Computed values

According to an index that was given by hand, ordered Ga$_{0.5}$Al$_{0.5}$Sb in #115 (gap: HSE06, wavelength: 365, period: 100, width: 30, height: 150) (remark: with an index that was given by hand) has a wire-grid extinction ratio at 365 nm of 53.1 dB, a wire-grid transmittance at 365 nm of 59 %, a film's refractive index n at 365 nm of 3.84 and a film's extinction coefficient k at 365 nm of 2.60.
According to Meep, on r²SCAN, Bi5 Ge2 O12 in #12 has a wire-grid extinction ratio at 365 nm of 4.8 dB and a wire-grid transmittance at 365 nm of 88 %.
According to Meep, on r²SCAN, Al1 Bi4 Re1 Si23 W11 in #139 (gap: HSE06, wavelength: 365, period: 100, width: 30, height: 150) has a wire-grid extinction ratio at 365 nm of 47.6 dB and a wire-grid transmittance at 365 nm of 60 %.
According to Meep, on r²SCAN with the gap of HSE06, MgPd3O7 in P-1 has a wire-grid extinction ratio at 365 nm of 22.0 dB and a wire-grid transmittance at 365 nm of 68 %.
According to Meep, on r²SCAN with the gap of HSE06, spinel CdRh$_{2}$O$_{4}$ has a wire-grid extinction ratio at 365 nm of 9.1 dB and a wire-grid transmittance at 365 nm of 81 %.
According to Meep, on r²SCAN with the gap of HSE06, Cu4 Pb9 S2 Se9 in #12 has a wire-grid extinction ratio at 365 nm of 52.1 dB and a wire-grid transmittance at 365 nm of 55 %.
At the Meep, on r²SCAN with the gap of HSE06 level, Al4 As2 Ca3 Mg2 Si4 in #12 shows a wire-grid extinction ratio at 365 nm of 58.8 dB and a wire-grid transmittance at 365 nm of 58 %.
At the Meep, on r²SCAN with the gap of HSE06 level, Al1 Ge1 In3 Li1 Sb3 in #8 shows a wire-grid extinction ratio at 365 nm of 58.8 dB and a wire-grid transmittance at 365 nm of 57 %.
According to Meep, on r²SCAN, C1 O1 Re3 in #164 has a wire-grid extinction ratio at 365 nm of 47.2 dB and a wire-grid transmittance at 365 nm of 57 %.
According to Meep, on r²SCAN, α-MoSi$_{2}$ has a wire-grid extinction ratio at 365 nm of 50.2 dB and a wire-grid transmittance at 365 nm of 51 %.
At the Meep, on r²SCAN level, ordered Hf$_{0.75}$Ti$_{0.25}$NiGe in #6 shows a wire-grid extinction ratio at 365 nm of 27.8 dB and a wire-grid transmittance at 365 nm of 65 %.
At the Meep, on r²SCAN+U level, VO2(M1) in P21/c (gap: own, wavelength: 365, period: 100, width: 30, height: 150) shows a wire-grid extinction ratio at 365 nm of 21.9 dB and a wire-grid transmittance at 365 nm of 69 %.
According to Meep, on r²SCAN, ordered MnCoGe$_{0.25}$Si$_{0.75}$ in #6 has a wire-grid extinction ratio at 365 nm of 26.1 dB and a wire-grid transmittance at 365 nm of 65 %.
According to Meep, on r²SCAN, C1 Hf1 Zr1 in #12 has a wire-grid extinction ratio at 365 nm of 22.0 dB and a wire-grid transmittance at 365 nm of 67 %.
At the Meep, on r²SCAN with the gap of HSE06 level, Pt2 Sn2 Ta1 Y1 in #122 shows a wire-grid extinction ratio at 365 nm of 38.5 dB and a wire-grid transmittance at 365 nm of 64 %.
According to an index that was given by hand, half-Heusler HfNiSn (gap: HSE06, wavelength: 365, period: 100, width: 30, height: 150) (remark: a lower bound, with an index that was given by hand) has a wire-grid extinction ratio at 365 nm of 67.6 dB.
According to Meep, on r²SCAN with the gap of HSE06, SrTcO3 in Imma has a wire-grid extinction ratio at 365 nm of 27.6 dB and a wire-grid transmittance at 365 nm of 65 %.
According to Meep, on r²SCAN+U, F1 O15 V8 in #25 (gap: HSE06, wavelength: 365, period: 100, width: 30, height: 150) has a wire-grid extinction ratio at 365 nm of 14.3 dB and a wire-grid transmittance at 365 nm of 75 %.
At the Meep, on r²SCAN+U with the gap of HSE06 level, Ir2 O6 W1 in #136 shows a wire-grid extinction ratio at 365 nm of 13.6 dB and a wire-grid transmittance at 365 nm of 62 %.
At the Meep, on r²SCAN level, W4Ni4BeB3 in Pm shows a wire-grid extinction ratio at 365 nm of 37.2 dB and a wire-grid transmittance at 365 nm of 64 %.
According to Meep, on r²SCAN, C1 Hf3 Sc2 Si3 in #193 has a wire-grid extinction ratio at 365 nm of 28.8 dB and a wire-grid transmittance at 365 nm of 66 %.
At the Meep, on r²SCAN level, Er1 Ru4 Sc1 Zr2 in #123 shows a wire-grid extinction ratio at 365 nm of 49.4 dB and a wire-grid transmittance at 365 nm of 60 %.
According to Meep, on r²SCAN with the gap of HSE06, Co1 Hf2 Rh1 Sb2 in #122 has a wire-grid extinction ratio at 365 nm of 54.5 dB and a wire-grid transmittance at 365 nm of 56 %.
At the Meep, on r²SCAN with the gap of HSE06 level, skutterudite Co2Ge3Te3 in R-3 shows a wire-grid extinction ratio at 365 nm of 45.3 dB and a wire-grid transmittance at 365 nm of 61 %.